DFT results

When tellurium vacancy hopping in rock-salt strontium telluride (q = +2) is calculated with RPA+ on HSE06's orbitals (remark: not checked against measurements), the migration energy for a nearest-neighbour jump of 4.74 Å is 1.78 eV. When migration of the oxygen interstitial in zinc-blende gallium arsenide (q = 0) is calculated with CCSD(T) embedded in RPA+ (remark: The region's orbitals weren't clearly set apart from the rest in both structures, so the two regions may not be alike), the 3D migration barrier is 1.70 eV. We ran CCSD(T) embedded in RPA+ on migration of the zirconium interstitial in zinc-blende indium phosphide (q = +4) and found that its 3D migration barrier is 2.47 eV. We ran DFT-HSE06 on vacancy-assisted diffusion of substitutional magnesium on indium sites in bixbyite indium oxide (Ia-3) (q = -4) (remark: The guest and the vacancy have formal charges of one sign, so they may repel, and be kept together only by the definition) and found that its 3D migration barrier is 1.93 eV and its highest saddle-point energy for solute jumps is 1.57 eV. We ran r²SCAN+rVV10 on a learned potential's paths on gallium vacancy hopping in Ga4Sb3As (P-43m) (ion charge: 3, path: the easiest) and found that its migration barrier is 1.50 eV. We ran RPA+ on HSE06's orbitals on migration of the nitrogen interstitial in zinc-blende cadmium telluride (q = 0, unpaired electrons: 1) (remark: The search reached its limit of time before it had tried every likely hop, so a lower path is likelier than usual; this method missed its lab check) and found that its 3D migration barrier is 0.92 eV. We ran DFT-r2SCAN on migration of the oxygen interstitial in diamond-cubic germanium (q = 0) (remark: At the highest saddle the closed shell isn't the lowest electronic state) and found that its 3D migration barrier is 2.07 eV. When migration of the argon interstitial in rutile tin dioxide (q = 0) is calculated with DFT-r2SCAN (remark: this method missed its lab check), the activation energy for migration along [0 0 1] is 0.24 eV. When migration of the palladium interstitial in zinc-blende boron nitride (q = 0) is calculated with DFT-HSE06 (remark: this method missed its lab check), the 3D migration barrier is 2.32 eV. When barium vacancy hopping in Ba3SrTa2O9 (P63/mmc) (ion charge: 2, path: the easiest) is calculated with r²SCAN on a learned potential's paths, the migration barrier is 2.03 eV. When Mn migration by the interstitial mechanism in HfO2 (polar orthorhombic, charge +3, unpaired electrons: 4) is calculated with RPA+ on HSE06's orbitals (remark: r2SCAN's barrier changed by +0.44 eV from the smaller supercell to the larger, so it may not be converged in the cell's size; r2SCAN's value in the smaller cell, where this and the later corrections are taken, differs from the larger cell's by 0.45 eV; this method missed its lab check), the activation energy for migration along [0 0 1] is 2.37 eV. When Hf migration by the interstitial mechanism in Si3N4 (β-phase, charge +2, unpaired electrons: 2) is calculated with RPA+ on HSE06's orbitals (remark: this method missed its lab check), the activation energy for migration along [0 0 1] is 0.58 eV. We ran CCSD(T) embedded in RPA+ on migration of the hydrogen interstitial in zinc-blende aluminum arsenide (q = -1) (remark: The region's orbitals weren't clearly set apart from the rest in both structures, so the two regions may not be alike) and found that its 3D migration barrier is 1.29 eV. We ran r²SCAN on a learned potential's paths on Y migration by the vacancy mechanism in Y4Zr3O12 (P-1) (charge: 3, path: the easiest) and found that its migration barrier is 2.80 eV. We ran DFT-r2SCAN on migration of the hydrogen interstitial in 4H-silicon carbide (q = +1) (remark: this method missed its lab check) and found that its energy barrier for diffusion within the (0 0 1) plane is 0.54 eV. We ran DFT-r2SCAN on vacancy-assisted diffusion of substitutional sulfur on oxygen sites in hexagonal lanthanum oxide (q = +2) (remark: this method missed its lab check) and found that its energy barrier for diffusion within the (0 0 1) plane is 1.52 eV. We ran CCSD(T) embedded in RPA+ on migration of the oxygen interstitial in zinc-blende ZnTe (q = 0) (remark: this method missed its lab check) and found that its 3D migration barrier is 1.00 eV. When migration of the iron interstitial in β-gallium oxide (q = +2, unpaired electrons: 4) is calculated with RPA+ on r²SCAN's orbitals (remark: this method missed its lab check), the activation energy for migration along [0 1 0] is 0.11 eV. We ran DFT-r2SCAN on migration of the boron interstitial in orthorhombic nickel monosilicide (Pnma) and found that its migration barrier E_m in the [1 0 0] direction is 0.94 eV, its upper bound to the energy barrier for 2D migration in the (0 0 1) plane is 1.08 eV and its upper bound on the 3D migration barrier is 1.09 eV. When migration of the aluminum interstitial in wurtzite gallium nitride (q = +1) is calculated with DFT-HSE06 (remark: this method missed its lab check), the energy barrier for diffusion within the (0 0 1) plane is 1.44 eV. We ran HSE06 on a learned potential's paths on lithium vacancy hopping in RbLiMo3O10 (Pnma) (ion charge: 1, path: the easiest) and found that its migration barrier is 1.22 eV. When migration of the arsenic interstitial in bixbyite yttrium oxide (q = +3) is calculated with DFT-r2SCAN (remark: this method missed its lab check), the 3D migration barrier is 2.00 eV. When migration of the fluorine interstitial in rutile titanium dioxide (q = -1) is calculated with RPA+ on r²SCAN's orbitals (remark: In r2SCAN a form with the displaced host atom further from the guest, or the host further rearranged, lies up to 0.2 eV below the lowest compact form; this method missed its lab check), the activation energy for migration along [0 0 1] is 0.26 eV. When migration of the gold interstitial in tetragonal tin monoxide (P4/nmm) (q = +1) is calculated with DFT-HSE06, the migration energy barrier E_m parallel to the (0 0 1) plane is 0.33 eV.